{"compound": "NpHfN₂Te", "space_group": "P2₁/m, no. 11", "method": "HSE", "theoretical minimum vertical gap between the valence and conduction bands [eV]": 1.53}
{"compound": "ordered GeTe₀.₇₅S₀.₂₅", "space_group": "P2/c, no. 13", "method": "HSE", "theoretical minimum vertical gap between the valence and conduction bands [eV]": 0.76, "theoretical SOC-corrected band gap [eV]": 0.64, "theoretical direct band gap with SOC [eV]": 0.70}
{"compound": "tetragonal LaOF", "space_group": "P4/nmm", "method": "HSE", "theoretical minimum vertical gap between the valence and conduction bands [eV]": 6.46, "theoretical SOC-corrected band gap [eV]": 6.36}
{"compound": "KCaBr3", "space_group": "Pnma", "method": "HSE", "theoretical minimum vertical gap between the valence and conduction bands [eV]": 5.98, "theoretical SOC-corrected band gap [eV]": 5.81, "theoretical direct band gap with SOC [eV]": 5.81}
{"compound": "C₂₀H₁₄F₂O₃", "space_group": "P1̄, no. 2", "method": "r²SCAN+rVV10", "theoretical minimum vertical gap between the valence and conduction bands [eV]": 3.14}
{"compound": "scandium titanium vanadium oxide Sc₂TiVO₆", "space_group": "R3, no. 146", "method": "HSE", "theoretical minimum vertical gap between the valence and conduction bands [eV]": 1.99}
{"compound": "Rb₂In₂Sb₂O", "space_group": "C2/m, no. 12", "method": "r²SCAN+rVV10", "theoretical minimum vertical gap between the valence and conduction bands [eV]": 0.97, "theoretical SOC-corrected band gap [eV]": 0.73}
{"compound": "Na₃NpO₄(O₂)", "space_group": "P2₁/c, no. 14", "method": "HSE", "theoretical minimum vertical gap between the valence and conduction bands [eV]": 2.56, "theoretical SOC-corrected band gap [eV]": 2.30, "theoretical direct band gap with SOC [eV]": 2.35}
{"compound": "strontium cerium protactinium oxide Sr₂CePaO₆", "space_group": "P2₁/c, no. 14", "method": "HSE", "theoretical minimum vertical gap between the valence and conduction bands [eV]": 2.97}
{"compound": "CdC₄N₂H₄Cl₂", "space_group": "C2/m, no. 12", "method": "GW (G0W0 from r²SCAN)", "theoretical minimum vertical gap between the valence and conduction bands [eV]": 5.53, "Z_VBM": 0.79, "renormalisation factor Z at the conduction-band minimum": 0.80, "theoretical SOC-corrected band gap [eV]": 5.29, "theoretical direct band gap with SOC [eV]": 5.53}
{"compound": "lanthanum molybdenum nitride La₃MoN₅", "space_group": "I4/mcm, no. 140", "method": "HSE", "theoretical minimum vertical gap between the valence and conduction bands [eV]": 1.58, "theoretical SOC-corrected band gap [eV]": 1.48}
{"compound": "Ba2CuO2F", "space_group": "R-3m", "method": "HSE", "theoretical minimum vertical gap between the valence and conduction bands [eV]": 3.86, "theoretical SOC-corrected band gap [eV]": 3.83}